First-principles data

| Compound | System | Functional | Remark | Work function [eV] |
|---|---|---|---|---|
| NbWSe4 | sheet | PBE+SOC | - | 5.32 |
| TaMoS4 | ultrathin sheet | RPBE | - | 5.83 |
| Re2SSe3 | sheet, on the lattice of W2SSe3 | PBEsol | doubtful | 4.34 |
| HfSnSSe3 | sheet | PBEsol | - | 5.87 |
| CrTe2 | ultrathin sheet, -0.8% uniaxial strain along the shortest lattice vector | PBEsol | - | 5.06 |
| NaGaSeTe | ultrathin sheet | PBEsol | doubtful | 4.67 |
| TaS2 | ultrathin sheet, +0.75% in-plane biaxial strain | MS2 | - | 6.06 |
| MoVS4 | sheet, +1.6% uniaxial strain in its plane, at right angles to a shortest lattice vector, other dimensions held | PW91 | - | 5.95 |
| CuO | ultrathin sheet | rSCAN | - | 4.90 |
| Hf3TiTe8 | ultrathin sheet | LDA | - | 5.01 |
| NiSBr | ultrathin sheet | PBE | - | 5.26 |
| CuCrO4 | ultrathin sheet | RPBE | - | 6.78 |